According to DFT-PBEsol, ScNiRh₂B₂ [#66] has an electronic density of states near the Fermi level (within about 0.4 eV) of 0.415 states/eV per atom, a Hill-averaged shear modulus GH of 120.6 GPa, a Hill Young's modulus EH of 308.6 GPa, a frequency of the highest optical mode at Γ in the computed cell of 770.9 cm⁻¹, a Voigt-Reuss-Hill Poisson ratio ν_VRH of 0.280 and a longitudinal acoustic velocity (polycrystalline average) of 7.097 km s⁻¹.
According to DFT-r2SCAN, HfTeF₂ [#160] has a volume per atom of 16.3 Å³/atom.
At the DFT-r2SCAN level, TiIrRuAl₆ [#99] shows an E_form of -0.47 eV/atom.
According to DFT-PBEsol, Pt₂IBr₃ [#1] (biaxial ε∥ = -1%, (001) plane) has a lowest optical-branch frequency at the BZ center (negative for an imaginary mode) of 30.15 cm⁻¹.